Within HSE06 (relaxed in HSE06), a hole-induced peroxide defect (self-trapped holes, net charge +2) in underdense amorphous InGaZnO4 (4.75 g/cm³) (on atoms within a few Å of an O site at the VBM, initially bonded to Zn (1.92 Å), Zn (1.94 Å) and In (2.12 Å)) (remark: a learned potential made the glass; not checked against measurements, and a related check on crystals missed; one site in one model; includes a lasting rearrangement of the glass) is found to have a transition level below conduction band (+2/0) of 1.82 eV, a transition level below conduction band (+2/+1) of 1.60 eV, a transition level above valence band (+2/0) of 0.81 eV and a transition level above valence band (+2/+1) of 1.03 eV.